First-principles data

adsorbate-free Si(100) with buckled Si-Si dimers in a p(2×2) arrangement, surface Si atom (bonded to 3 Si, and to O of the adsorbate; 0.4 Å below the adsorbate-free surface's top heavy atom; one of 2 alike) beside intact adsorbed SO2, adsorbed at a surface density of 0.85 × 10¹⁴ per cm² | HSE06 ΔSCF on r2SCAN+rVV10 geometries (remark: its lab check passed, but had no case like this) | BE(Si 2p3/2) relative to E_vac of the surface prior to adsorption (single-line experimental calibration) 104.89 eV | Si 2p3/2 binding energy shift relative to the substrate peak 0.60 eV
stack of MoS2, MoS2 and WS2 (bottom to top) in AbA BcB CbC stacking, anion positions in capital letters, lowest plane first, strained to remove the lattice mismatch | LDA (remark: not checked against measurements) | lattice const. 3.124 Å | change in electrostatic potential from the bottom vacuum to the top vacuum -43.5 mV | vertical electric polarisation P_2D (upwards taken as positive) -0.385 pC/m
gas-phase reaction RhBr → Rh + Br | a collision-limit estimate on ωB97M(2)//PBE0-D3(BJ) (remark: not checked against measurements; spin-orbit coupling is treated only roughly; a ground state's spin is unsure) | upper-limit estimate of log10(k_∞ / s⁻¹) at T = 200 °C -21.8 | upper-limit estimate of log10(k_∞ / s⁻¹) at T = 300 °C -15.5 | upper-limit estimate of log10(k_∞ / s⁻¹) at T = 400 °C -11.0
dried amorphous SiO2, with strained, exposed Si and 1.4 free OH per nm², B2H6 adsorbed, 1.45 nm² cell | transition-state theory on ωB97M-V//r2SCAN+rVV10 (remark: not checked against measurements; one patch of a glass that a learned potential made; the slab has a lower form) | Arrhenius activation energy of molecular desorption at 250 °C 0.30 eV | decadic logarithm of the molecular desorption rate constant in s⁻¹ at 150 °C 10.7 | decadic logarithm of the molecular desorption rate constant in s⁻¹ at 250 °C 11.4 | decadic logarithm of the molecular desorption rate constant in s⁻¹ at 350 °C 11.9 | decadic logarithm of the molecular desorption rate constant in s⁻¹ at 450 °C 12.2
rutile SnO₂ (No. 136), substitutional iron on the tin site (FeSn), charge +1, spin 3/2, about D2h symmetry, nucleus: Sn with 6 O at 2.06 to 2.09 Å, 5.86 Å from the atom with the most spin, mean of 4 alike | r2SCAN on HSE06 geometries (remark: the ground state is unsure) | Voronoi spin population of the atom 0.001 electrons
SiCl adsorbed on Si-precovered Mo(110) with 14.3 Si atoms per nm², in-plane cell area 1.12 nm² | rev-vdW-DF2 | net atoms-in-molecules (AIM) charge of the adsorbate 0.03 e | adsorption-induced work function change -0.03 eV | highest-frequency harmonic mode of the adsorbate 546 cm^-1
CH₃C(O)CHC(CH₂)O* → CH₂C(O)CHC(CH₂)O* + H* on Ru(10-15) | r2SCAN+rVV10//rev-vdW-DF2 (remark: the same calculation in rev-vdW-DF2 missed its lab check) | activation energy from the adsorbed reactant 0.21 eV
a-In–Ga–Zn–O with cation ratio In:Ga:Zn = 1:4:1, O atom (bonded to 1 In and 2 Ga; 2.96 Å from the defect) at an O vacancy (charge 0; the missing O was bonded to 3 Ga; nearest metals Ga at 1.4 Å, Ga at 1.6 Å, Ga at 2.1 Å, Ga at 2.8 Å and Ga at 3.4 Å) | HSE06 on r2SCAN geometries (remark: such values missed their lab check; a learned potential made the glass) | C_Q(¹⁷O) 6.07 MHz
single S atom adsorbed on free-standing puckered SnS monolayer | rev-vdW-DF2 (remark: not checked against measurements) | binding energy of the free neutral atom to the sheet (positive if bound) 2.65 eV
gas-phase dissociative electron attachment e⁻ + GeMe3(iPr) → GeMe2(iPr)⁻ + CH3 | r2SCAN-D4//ωB97X-D3(BJ) (remark: not checked against measurements) | thermochemical onset at 0 K 1.92 eV
β-Si₃N₄(0001) with a mixed termination of 6.0 OH nm⁻² and 6.0 NH nm⁻², etch step (*N)2(*NH)Si(OH) + HF(g) → (*N)(*NH)SiF(OH) + *NH (HF breaking the Si-N back bond (to *N)), simulation cell of 1.50 nm² | rev-vdW-DF2//r2SCAN+rVV10 (remark: r2SCAN+rVV10 missed its lab check on barriers; the surface is metastable, as it has a lower form) | activation energy E_a with respect to the adsorbed reactant state 1.17 eV | transition state energy E_TS referenced to the free reactants 0.69 eV | backward activation energy E_a,b 0.62 eV
porous organosilicate glass (SiCOH) with a CH3:Si ratio of 2:3 (Si₂₇C₁₈O₄₅H₅₄ model), one He atom, at the minimum-energy site of one simulation cell, centre 2.74 Å from the closest atom of the guest-free glass, closest contact He···H = 2.78 Å | r2SCAN on r2SCAN+rVV10 geometries (remark: not checked against measurements; the glass is a bond-switching model) | incorporation energy E_inc (free-gas reference, negative means bound) 0.00 eV
Si₀.₅Ge₀.₅(100)-(2×1) slab whose dimer atoms each carry one H, C atom (in C2H5O2; bonded to 3 H and C) of reacted acetic acid (turned into C2H5O2 (with H from the slab, on Si)), adsorbed at a surface density of 0.82 × 10¹⁴ per cm² | PBEsol ΔSCF on r2SCAN+rVV10 geometries (remark: not checked against measurements; one random arrangement of the alloy; other products may be lower) | C 1s binding energy shift relative to C bonded to 3 H and C in gas-phase AcOH -1.64 eV
bare TiN(100) slab, reaction Ru(EtCp)2 → C14H17Ru* + H* (by C-H scission, on the surface's metal atoms; Ru(EtCp)2 = bis(ethylcyclopentadienyl)ruthenium) at a full inhibitor layer of methanethiol (bound by MeSH → CH3S* + ½ H2; 6.2 per nm²), less one molecule per cell,, A = 1.78 nm² per cell | r2SCAN+rVV10 | partial charge of the reacting Ti atom at the transition state from Bader analysis 1.88 e | partial charge of the reacting C atom at the transition state from Bader analysis -0.32 e | partial charge of the reacting H atom at the transition state from Bader analysis -0.23 e
Ag (No. 225), Ag-site Pt at the energy barrier top for 1/6[11-2] shear on (111) | PBEsol on r2SCAN geometries (remark: not checked against measurements) | segregation energy at the site closest to the fault plane (negative = bound) 0.048 eV | minimum segregation energy among sites near the fault, negative if attractive 0.000 eV
(0001) face of SiC (4H polytype) bearing one OH per uppermost Si atom, F atom (bonded to Hf) of intact adsorbed HfF4, adsorbed at a surface density of 1.02 × 10¹⁴ per cm² | HSE06 ΔSCF on r2SCAN+rVV10 geometries (remark: its lab check passed, but had no case like this; an idealized termination) | BE(F 1s) relative to E_vac of the surface prior to adsorption (single-line experimental calibration) 688.63 eV
a proton bound to O at the 180° domain wall on (010) in polar orthorhombic (Pca21) HfO2, with the tetragonal pattern reversed and the polar layers in register, which is locally Pbca, charge +1, defect at (0.25, 0.75, 0.25) of the non-polar parent's cell, 3-fold O site, one defect per 53 Å² of wall | r2SCAN+rVV10 (remark: not checked against measurements; uncorrected for its images' field, which can attract the wall) | binding energy of the defect to the domain wall, positive for attraction 0.012 eV | magnitude of the defect energy difference between the two domains 0.000 eV
a free-standing (011) film of 8 cation layers cut from polar orthorhombic (Pca21) Hf0.5Zr0.5O2, polar axis c, Hf and Zr in alternate planes, with 3 H2O taken up on each face per 37 Å² cell | one-shot HSE06 on r2SCAN+rVV10 orbitals and geometries (remark: not checked against measurements; sensitive to the arrangement of H; the k-mesh can miss a band edge) | IE (positive polar face) 5.46 eV | IE of the P⁻ face 7.75 eV | electron affinity χ of the positively poled surface 1.17 eV | EA of the negatively polarized surface 3.47 eV | calculated band gap (counting any surface states) 4.28 eV
bixbyite In2O3 (Ia-3), As on In's site, S6-symmetric In site, charge +2, no free-carrier scattering | PBEsol (partly with r2SCAN force constants) + T-matrix and Boltzmann transport (remark: the same calculation in r2SCAN missed its lab check on dopants that give free carriers; the defect's scattering is probably a little low) | lattice thermal conductivity (LTC) with 1 × 10^17 defects/cm^3 at T = 300 K 12.8 W/mK | 300 K lattice thermal conductivity at a defect density of 1E18 cm-3 12.8 W/mK | phonon contribution to the thermal conductivity at 300 K with 1 × 10¹⁹ defects per cm³ 12.7 W/mK | lattice thermal conductivity at 300 K for a defect concentration of 1 × 10²⁰ cm⁻³ 11.8 W/mK | κ_ph (T = 300 K, n_def = 1 × 10²¹ cm⁻³) 8.51 W/mK
zinc blende AlN co-doped with 4.17% Mg and 4.17% Ti on the cation sites, fully relaxed Al₄₄Mg₂Ti₂N₄₈ supercell, one special quasi-random structure | r²SCAN (remark: not checked against measurements) | cell parameter a 4.393 Å
O-vacancy defect near the interface of an amorphous HfO₂ film on amorphous Al₂O₃, at a depth of 5.2 Å in amorphous HfO₂ from interface 2, 4-fold coordinated by Hf | HSE (remark: one site in one model) | net spin moment, q = +2 0.00 Bohr magnetons | smallest Hf-Hf interatomic distance across the vacant site (charge state +2) 3.67 Å
free-standing ZrO₂ slab (parent phase: polar orthorhombic Pca21, orientation: (110), cation layers: 8), uncapped slab with 2×1 periodicity, polar axis ∥ c | r2SCAN+rVV10 (remark: not checked against measurements) | mean bond length in cation plane 1 from each surface, averaged over both sides 2.075 Å | mean bond length in cation plane 2 from each surface, averaged over both sides 2.143 Å | mean bond length in cation plane 3 from each surface, averaged over both sides 2.144 Å | mean bond length in cation plane 4 from each surface, averaged over both sides 2.148 Å
ScAl (No. 221), vacant scandium site (VSc) | PBEsol + dilute-defect thermodynamics (remark: not checked against measurements) | effective defect formation energy in the stoichiometric compound at low temperature 0.77 eV
[Ni(C₄H₄O₄)(H₂O)₅](aq), octahedral, triplet, ligand bound by 1 carboxyl O; ligand, in any protonation state: succinate | ωB97M-V/SMD//B3LYP-D4 with no outer waters | E_HOMO -9.822 eV | lowest virtual orbital energy ε_L (possibly a diffuse state) 0.594 eV | continuum solvation free energy ΔG_solv -239.2 kJ/mol | total dipole μ_tot 17.33 D